Cl6 K4 V1 (P4/mnc, tetragonal) | r²SCAN+U+rVV10 | formation energy per atom -2.06 eV atom⁻¹
SrZnOTe (Cmc21) | r²SCAN + SOC | valence-band spin splitting 9 meV | valence-band spin-splitting coefficient α 0.44 eV Å | conduction-electron spin splitting 0.00 meV | conduction-band spin-splitting coefficient α 0.21 eV Å
C₅H₇FO₄ (P2₁/c, monoclinic) | r²SCAN+rVV10 | per-atom electron population of the occupied C(2p) states 2.4 | occupied C 2p band center relative to the valence band maximum -4.76 eV | per-atom electron population of the occupied H(1s) states 0.7 | occupied H 1s band center relative to the valence band maximum -4.48 eV | per-atom electron population of the occupied O(2p) states 4.4 | occupied O 2p band center relative to the valence band maximum -3.04 eV
LaCr2Si2C (P4/mmm) | DFT (r2SCAN) | R at λ = 450 nm 46 % | R at λ = 550 nm 48 % | R at λ = 633 nm 47 % | R at λ = 650 nm 47 %
K4Pb3O8 (R-3m) | DFT (r2SCAN) | mh (∥ ab) 4.2 m0 | mh* (∥ c) 13 m0
Br6 Ni1 Zr1 (P3̄1m, trigonal) | hybrid DFT (HSE06) | calculated direct gap Eg^dir 3.43 eV
Hf1 Ni2 Ta3 (Fmm2, orthorhombic) | DFT (r2SCAN) | G 59.4 GPa | E 163 GPa | lateral contraction ratio ν 0.37 | density 14.6 g/cm3 | B 206 GPa | Ranganathan–Ostoja-Starzewski anisotropy index 0.99
Cl6 Fr2 Re1 (Fm3̄m, cubic) | hybrid DFT (HSE06) | calculated direct gap Eg^dir 3.09 eV
cubic HfO₂ (Fm3̄m, cubic) | DFT (r2SCAN) | average volume of hafnium atoms by Bader partitioning 9.6 Å^3 | average volume of oxygen atoms by Bader partitioning 11.4 Å^3
As4 Hf2 Ni3 Pd1 Zr1 (Pm, monoclinic) | DFT (r2SCAN) | orbital-resolved DOS at EF for Hf 5d (eV⁻¹ per Hf atom) 0.16 | orbital-resolved DOS at EF for Zr 4d (eV⁻¹ per Zr atom) 0.20 | orbital-resolved DOS at EF for Ni 3d (eV⁻¹ per Ni atom) 0.14 | orbital-resolved DOS at EF for Pd 4d (eV⁻¹ per Pd atom) 0.057 | orbital-resolved DOS at EF for As 4s (eV⁻¹ per As atom) 0.004 | orbital-resolved DOS at EF for As 4p (eV⁻¹ per As atom) 0.059
C₂H₆KO₁₀P₂V₂ (P1̄, triclinic) | hybrid DFT (HSE06) | max. abs. magnetic moment per V atom (within atomic spheres) 0.73 Bohr magnetons | max. abs. magnetic moment per O atom (within atomic spheres) 0.11 Bohr magnetons
Ba2CuMnAl2F14 (C2/c) | r²SCAN+U | density of states effective mass for electrons 16 m0 | effective DOS Nc (T = 300 K) 1.6e+21 cm⁻³ | energy separation to the next conduction band of the same spin 0.00 eV | energy of the opposite-spin conduction band minimum above the CBM 3.98 eV | valence-band density-of-states effective mass 15 m0 | effective DOS Nv (T = 300 K) 1.5e+21 cm⁻³
Al2SbAs (I-42d) | r²SCAN+rVV10 | C11 101 GPa | C12 49.0 GPa | C13 49.3 GPa | C33 100 GPa | C44 48.9 GPa | C66 48.6 GPa
F6 Li1 Tl3 (Fm3̄m, cubic) | DFT (r2SCAN) | calculated band gap 3.53 eV
Cr1 Mn3 Sc2 (C2, monoclinic) | DFT (r2SCAN) | modulus of the chromium nuclear quadrupole coupling e²Qq/h 7.52 MHz | highest Cr NQR frequency 3.77 MHz
VMoO5 (P4/n) | r²SCAN+U+rVV10 | average volume of vanadium atoms by Bader partitioning 7.4 Å^3 | average volume of molybdenum atoms by Bader partitioning 10.6 Å^3 | average volume of oxygen atoms by Bader partitioning 14.1 Å^3
Bi2 F8 Pb1 (C2/m, monoclinic) | DFT (r2SCAN) | calculated band gap 4.88 eV
Br6 H2 W1 (C2/c, monoclinic) | r²SCAN+U+rVV10 | W-site μ_spin magnitude (incl. SOC) 1.32 Bohr magnetons
F6 K1 Rb2 W1 (Fm3̄m, cubic) | r²SCAN+U | average volume of rubidium atoms by Bader partitioning 28.2 Å^3 | average volume of potassium atoms by Bader partitioning 17.2 Å^3 | average volume of tungsten atoms by Bader partitioning 13.5 Å^3 | average volume of fluorine atoms by Bader partitioning 16.9 Å^3
Cu1 Ga1 Sr1 (P2₁3, cubic) | DFT (r2SCAN) | per-atom electron population of the occupied Cu(3d) states 9.7 | Cu 3d-band center vs. EF (occupied states) -3.33 eV | per-atom electron population of the occupied Ga(4s) states 1.5 | Ga 4s-band center vs. EF (occupied states) -6.23 eV | per-atom electron population of the occupied Ga(4p) states 3.0 | Ga 4p-band center vs. EF (occupied states) -1.99 eV
Pd1 S12 Ti6 (C2/m, monoclinic) | DFT (r2SCAN) (remark: metallic, and in good metals electrons carry most of the heat) | ratio of bulk modulus to shear modulus 1.69 | speed of longitudinal sound waves 5.11 km/s | speed of sound (transverse waves) 2.94 km/s | Debye sound velocity vD 3.26 km/s | Debye temperature (ΘD) 365 K | κ_min 0.86 W m⁻¹ K⁻¹
Al2 Ga2 La1 Mg1 (P3̄m1, trigonal) | DFT (r2SCAN) | formation energy per atom -0.43 eV atom⁻¹
Cu1 Li3 Na2 O4 (C2/m, monoclinic) | DFT (r2SCAN) | per-atom electron population of the occupied Cu(3d) states 9.0 | occupied Cu 3d band center relative to the valence band maximum -3.05 eV | per-atom electron population of the occupied O(2p) states 5.3 | occupied O 2p band center relative to the valence band maximum -1.82 eV
Br7 La2 Rb1 (Cmmm, orthorhombic) | r²SCAN+rVV10 shifted to the HSE06 gap | long-wavelength refractive index 1.79 | high-frequency dielectric constant 3.20 | refractive index at 589 nm 1.83 | long-wavelength birefringence 0.042 | birefringence at 589 nm 0.048 | Vd 26
triclinic CuWO4 (P-1) | DFT (r2SCAN) | average partial charge on copper by Bader partitioning 1.31 e | average partial charge on tungsten by Bader partitioning 3.09 e | average partial charge on oxygen by Bader partitioning -1.10 e
Ca1 Ni1 Pd1 (Imma, orthorhombic) | DFT (r2SCAN) | saturation magnetisation μ_0M_s 0.057 T | spin polarization at the Fermi level -14 %
Cu3 Ni4 Rh1 (P2/c, monoclinic) | DFT (r2SCAN) | average volume of nickel atoms by Bader partitioning 10.9 Å^3 | average volume of rhodium atoms by Bader partitioning 14.8 Å^3 | average volume of copper atoms by Bader partitioning 10.8 Å^3
A-type Nd₂O₃ | DFT (r2SCAN) | per-atom electron population of the occupied Nd(5d) states 1.3 | occupied Nd 5d band center relative to the valence band maximum -2.04 eV | per-atom electron population of the occupied O(2p) states 4.9 | occupied O 2p band center relative to the valence band maximum -1.39 eV
Mn4CoPt15 (P4/mmm) | DFT (r2SCAN) | electronic DOS at the Fermi energy 0.76 per eV per atom
P4 Pt1 Sr3 (Immm, orthorhombic) | DFT (r2SCAN) | atomic volume 24.4 Å^3/atom
Ce1 O6 Pu1 Sr2 (P2₁/c, monoclinic) | DFT (r2SCAN) | saturation magnetisation μ_0M_s 0.29 T
Cu2 Rb2 S4 Ti1 (P4₂/mcm, tetragonal) | DFT (r2SCAN) | energy separation between the two highest valence bands 0.00 eV